First-principles data

When Cd2HgMg2Te5 (R3m) (pressure: 4.5 GPa) is calculated with DFT-r2SCAN, the volume is 31.6 Å³/atom.
We ran MACE-MPA-0 (machine-learned potential) on MoO6RbSe (P312) and found that its lowest optical phonon at the zone centre (negative if imaginary) is -63.85 cm⁻¹.
We ran DFT-r2SCAN on La6LuO2Sc (Fm-3m) ((001) biaxial strain, ε = +1%) and found that its density of states within about 0.2 eV of the Fermi level is 0.840 states/eV per atom, its energy relative to the unstrained cell is 1.546 meV/atom and its mean in-plane stress, positive in tension is 0.889 GPa.
We ran PET-OMat-S (machine-learned potential) on ordered ZnS0.25Te0.75 (R3m) and found that its volume is 27.2 Å³/atom.
We ran PET-OMAD-S (machine-learned potential) on CN3Zr4 (Pmmm) (remark: without LO-TO splitting) and found that its highest zone-center phonon frequency is 585 cm-1.
We ran DFT-r2SCAN on AlGaIn2Sb4 (Amm2) and found that its computed band gap is 0.24 eV.
We ran vdW-DF-cx on LaBr2I (R-3m) (remark: doubtful: the cell is unstable against strain in DFT) and found that its elastic constant C11 is 49.78 GPa, its elastic constant C12 is 56.56 GPa, its elastic constant C13 is 9.91 GPa, its elastic constant C33 is 19.35 GPa and its elastic constant C44 is 9.98 GPa.
When GaMn3N (P4/mmm) is calculated with DFT-r2SCAN (remark: not the ground state), the density of states within about 0.4 eV of the Fermi level is 0.509 states/eV per atom and the largest spin moment on one atom is 3.299 μB. Experimentally, GaMn3N (cubic, Pm-3m) has an ordered moment of 2.34 μB (for Mn, 4.2 K).
When CdNSc3 (Pm-3m) is calculated with DFT (LDA), the formation energy is -1.21 eV/atom.
When NbPtCu4 (F-43m) (-1.6% biaxial strain in the (110) plane) is calculated with DFT-r2SCAN, the density of states within about 0.2 eV of the Fermi level is 0.574 states/eV per atom, the energy relative to the unstrained cell is 7.510 meV/atom and the mean in-plane stress, positive in tension is -6.005 GPa.
We ran DFT-r2SCAN on Ag2Al3Co (P4/mmm) and found that its density is 6.767 g/cm³, its mean distance to the nearest neighbour is 2.626 Å, its lattice constant a is 2.937 Å, its lattice constant c is 10.12 Å and its mean distance from the Ag site to its 14 nearest neighbours is 2.926 Å.
When Ta3W (Pm-3n) is calculated with DFT (LDA), the volume is 17.1 Å³/atom.